Simulation summary

NbSeS (space group P3m1) (3 + 3 superlattice) was studied in rVV10, where its B0 equals 49 GPa.

MoCrNi (space group Imma) was studied in PET-OMat-S (machine-learned potential), where its B0 equals 235 GPa.

Ti4Co (space group I4/m) was studied in MACE-MPA-0 (machine-learned potential), where its B0 equals 122 GPa.

Ir3NiAu (space group P2/c) (2 + 2 superlattice) was studied in PET-OMat-S (machine-learned potential), where its B0 equals 245 GPa.

AlNbO4 (space group Fd-3m) was studied in PET-MAD-S 1.6 (machine-learned potential), where its B0 equals 188 GPa.

ordered Sr0.5Ca0.5GeO3 (space group Pmma) (2 + 2 superlattice) was studied in MACE-MPA-0 (machine-learned potential), where its B0 equals 160 GPa.

Within PET-MAD-S 1.6 (machine-learned potential), PdCd4Au2 (space group P-4m2) is found to have a B0 of 85 GPa.

Within EAM (force field), FeCo2Pt2Pd3 (space group I4mm) (1 + 1 superlattice) is found to have a B0 of 220 GPa.

fluorite-type SnO2 (space group Fm-3m) was studied in DFT-HSE06, where its B0 equals 239 GPa. In the lab, SnO2 (P42/mnm) shows a bulk modulus of 205 GPa.

Within MACE-MPA-0 (machine-learned potential), RhAl2Cu2 (space group P4/m) (1 + 1 superlattice) (remark: doubtful: it relaxed to a cell whose proportions differ from the given one's by over 8%) is found to have a B0 of 153 GPa.

Ca2Pd2Ga (space group Fdd2) was studied in PET-OMat-S (machine-learned potential), where its B0 equals 58 GPa.

Within DFT-PBEsol, Ba2AgIrS4 (space group C2/m) (1 + 1 superlattice) is found to have a B0 of 46 GPa.

Within PET-MAD-S 1.6 (machine-learned potential), ordered LaZn0.5Cd0.5Si (space group Imm2) (1 + 1 superlattice) is found to have a B0 of 63 GPa.

Zr2CN (space group Pmmm) (3 + 3 superlattice) was studied in PET-MAD-S 1.6 (machine-learned potential), where its B0 equals 213 GPa.

Within EAM (force field), CoNiFeCu (space group Pmn21) (2 + 2 superlattice) is found to have a B0 of 139 GPa.

Fe2NiAl (space group F-43m) was studied in PET-OMat-S (machine-learned potential), where its B0 equals 167 GPa.

Within DFT-HSE06, La2NiCuAs2 (space group P-6m2) is found to have a B0 of 95 GPa.

Within SevenNet-l3i5 (machine-learned potential), ordered AgAuSn0.5Ge0.5O2 (space group P-1) (2 + 2 superlattice) is found to have a B0 of 57 GPa.

Within DFT-PBEsol, MnRhCoAl (space group F-43m) is found to have a B0 of 211 GPa.

Ru2Ge (space group Pnma) was studied in DFT-PBEsol, where its B0 equals 262 GPa.

Within PET-OMat-S (machine-learned potential), ordered Hf0.5Ti0.5Fe2Al (space group P4/mmm) (1 + 1 superlattice) is found to have a B0 of 161 GPa.

Within MACE-MPA-0 (machine-learned potential), ordered Ru2Si0.5Ge0.5 (space group Pmc21) (1 + 1 superlattice) is found to have a B0 of 294 GPa.

Within SOGGA, Ba2CuAgSb2 (space group P-6m2) (1 + 1 superlattice) is found to have a B0 of 49 GPa.

Within DFT-r2SCAN, ordered HfAuIn0.5Ga0.5 (space group R3m) (2 + 2 superlattice) is found to have a B0 of 132 GPa.